Task: estimate the DD-r2SCANH with spin-orbit coupling result for Ca3 I3 P1 in I4₁32.
Answer: calculated bandgap 3.6 eV

Task: estimate the HSE06 result for wurtzite aluminium nitride in P6₃mc.
Answer: calculated bandgap 5.6 eV
In the lab, it shows a band gap of 6.2 eV (2H, direct).

Task: estimate the an optimally tuned hybrid with spin-orbit coupling result for chalcopyrite MgSnP₂.
Answer: calculated bandgap 2.2 eV

Task: estimate the r2SCAN result for Sc6Sn2O in P-3m1.
Answer: calculated bandgap 0.0 eV